Simulation summary

Q: What does ωB97M-V/SMD//B3LYP-D4 give for the aqueous cleavage of the Si-H bond of SiH(GeH3)F-H (a cluster model of SiGe) by F⁻ (3 further explicit waters, etchant at 1 mol/L, associative path) (remark: this method missed its lab check; the change with temperature is unreliable)?
A: The Gibbs energy of activation at 80 °C taken as the largest increase from the reactants or any preceding minimum is 105.0 kJ mol⁻¹ and the log10 of the per-bond transition state theory rate in s⁻¹ at 80 °C in 1 M etchant is -2.7.

Task: estimate the rev-vdW-DF2 result for the surface reaction CH₃NH₂* → CH₃NH* + H* on the Si-terminated IrSi(011) surface (axes b < a < c).
Answer: dTS(N-H), breaking bond 1.45 angstrom, modulus of the imaginary harmonic frequency of the transition structure on a rigid slab 1143 cm^-1, net Bader charge of the adsorbate at the transition state -0.34 e and ZPE difference between transition state and initial state -0.22 eV

Q: What does ωB97X-D3(BJ) give for the transition state of the gas-phase reaction HfI4 + cyclo[NHSiH2NHSiH2] → Hf(cyclo[NSiH2NHSiH2])I3 + HI (singlet path; second reactant: a molecular model of a silazane ring of two Si; surface modeled: silicon nitride)?
A: The interatomic distance R(H-I) of the incipient bond is 1.69 angstrom and the forming-bond H-I Mayer BO is 0.78.

Q: What does PBEsol on HSE06 geometries give for the Ge_{N} defect in wurtzite AlN (charge 0, spin 1/2, about C1 symmetry, nucleus: Ge with 4 Al at 2.24 to 2.28 Å, part of the defect and with the most spin)?
A: The e²qQ/h of ⁷³Ge is -124 MHz and the net unpaired spin inside the atomic Voronoi polyhedron is 0.421 electrons.

Task: estimate the BEEF-vdW on rescaled rev-vdW-DF2 geometries result for a substitutional In atom in the topmost atomic layer of the stepped Mo(321) surface (remark: the same calculation in rev-vdW-DF2 missed its lab check on pure metals).
Answer: ΔE for host + InH₃(g) → host with In in place of one Mo + 3/2 H₂(g) + Mo(s) -3.32 eV and segregation energy relative to the equivalent site 4.0 Å below the surface (negative if this site is favored) -2.40 eV

Q: What does HSE06 give for Na on C's site in 4H-SiC (P63mc) (on the 2b site with 4 Si neighbours at a mean 1.88 Å)?
A: The ZPL (h⁺ capture at q = +1) is 1.58 eV, the relaxation energy E_rel (hole capture, initial charge +1) is 0.42 eV, the mean phonon energy of the q → q + 1 hole-capture transition with q = +1 is 57 meV, the classical barrier for nonradiative hole capture in charge state +1 is 0.79 eV, the luminescence band maximum for radiative capture of a hole by the defect with charge +1 is 1.16 eV and the full width at half maximum of the emission band at 300 K for hole capture at charge +1 is 0.41 eV.

Q: What does B3LYP-D4/C-PCM with no outer waters give for Fe(C₂O₄)₂(H₂O)₂⁻ (aq) (octahedral, sextet, ligand bound by 4 carboxyl O; ligand, in any protonation state: oxalate)?
A: The shortest Fe–O(carboxyl) bond length is 1.991 angstrom, the longest bonded Fe–O(carboxy) distance is 2.009 angstrom, the length of the shortest Fe–OH₂ bond is 2.115 angstrom and the d_max(Fe–OH2) is 2.131 angstrom.

Q: What does r2SCAN give for an O atom (bonded to 2 In and 1 Ga; 3.13 Å from the defect) at interstitial H (charge -1; as a hydroxyl; nearest metals Ga at 2.4 Å, Ga at 2.6 Å, Zn at 2.9 Å, In at 2.9 Å and Zn at 3.0 Å) in InGaZnO₄ in the amorphous phase (remark: such values missed their lab check; a learned potential made the glass; it may ionize in a larger cell; metals trap two of the electrons, and in HSE06 such forms are almost never as stable as charge +1; includes a lasting rearrangement of the glass)?
A: The NQCC C_Q for ¹⁷O is 4.86 MHz and the EFG tensor asymmetry is 0.66.

Task: estimate the r2SCAN+rVV10//rev-vdW-DF2 result for H elimination from cyclo[CH₂CH₂CH₂CHCH₂CH₂CHCH]* on Ir(111) to give cod* + H* (cod: 1,5-cyclooctadiene) (remark: the same calculation in rev-vdW-DF2 missed its lab check).
Answer: activation barrier relative to the adsorbed reactant 0.77 eV

Q: What does LAK on r2SCAN geometries give for an O atom (bonded to 3 In and 1 Ga at 1.91 to 2.22 Å) in non-crystalline In–Ga–Zn oxide with [In]:[Ga]:[Zn] = 2:1:1 (defect-free, melt-quenched sample 4) (remark: such values missed their lab check; a learned potential made the glass)?
A: The NQCC C_Q for ¹⁷O is 3.47 MHz.

Task: estimate the rev-vdW-DF2 result for Si3H8 adsorbed on Si-terminated C49-TiSi2(021) (axes a < c < b) (remark: this method missed its lab check on binding energies; an adsorbate has partly split).
Answer: ΔG_ads (harmonic approximation, 200 °C, 10 Pa) 0.34 eV, ΔG_ads (harmonic approximation, 300 °C, 10 Pa) 0.63 eV and ΔG_ads (harmonic approximation, 400 °C, 10 Pa) 0.91 eV

Task: estimate the r2SCAN result for (Mg, Zr)-codoped w-GaN with Mg on 8.33% and Zr on 8.33% of cation sites ((0001) film, εxx = εyy = +2%, single SQS cell (Ga₄₀Mg₄Zr₄N₄₈), single ferroelectric domain) (remark: not checked against measurements).
Answer: second-order elastic constant C11 289 GPa, second-order elastic constant C12 106 GPa, second-order elastic constant C13 95 GPa, second-order elastic constant C33 283 GPa and second-order elastic constant C44 90 GPa

Q: What does PBEsol ΔSCF on r2SCAN+rVV10 geometries give for a C atom (in a molecule with no bond to the surface; bonded to 3 H and C) of intact adsorbed BuSH on am-SiO₂ with a surface OH concentration of 4.1 per nm² (adsorption density 0.69 nm⁻²) (remark: not checked against measurements; one small patch, and a learned potential made the glass; the surface is metastable, as it has a lower form)?
A: The core-level C 1s binding-energy shift (relative to C bonded to 3 H and C in gaseous BuSH) is -1.19 eV.

Task: estimate the HSE06 + a hydrogenic model with r2SCAN's band mass result for the Cl_{O} defect in anatase TiO₂ (I4₁/amd, no. 141) (remark: the host's gap is unsure; this method missed its lab check).
Answer: (1+/0) thermodynamic transition level above the valence band edge 3.68 eV and (1+/0) thermodynamic transition level below the conduction band edge 0.00 eV

Q: What does DLPNO-CCSD(T)/CBS//B3LYP-D4 plus ωB97M-V/SMD solvation with no outer waters give for the aqueous complexation reaction [Ga(H₂O)₆]3+ + NH₃ = [Ga(NH₃)(H₂O)₅]3+ + H₂O (remark: the same calculation in ωB97M-V/SMD missed its lab check; the method's mean absolute error on like measurements is 9.5 log units)?
A: The decadic logarithm of the complexation constant at 25 °C is 8.1.

Q: What does r2SCAN+rVV10 give for polar orthorhombic (Pca21) ZrO2 with Gd on 6.25% of the cation sites and Ta on 6.25% of the cation sites (stress-free, one quasi-random Zr28Gd2Ta2O64 cell, uniform polarization reversal through the tetragonal structure) (remark: this method missed its lab check; probably an upper bound; real films switch at far lower fields)?
A: The intrinsic switching field from the maximum slope of the energy path, forward is 10.1 MV/cm and the theoretical intrinsic coercivity from the steepest slope of the polarization-reversal path, backward is 8.8 MV/cm.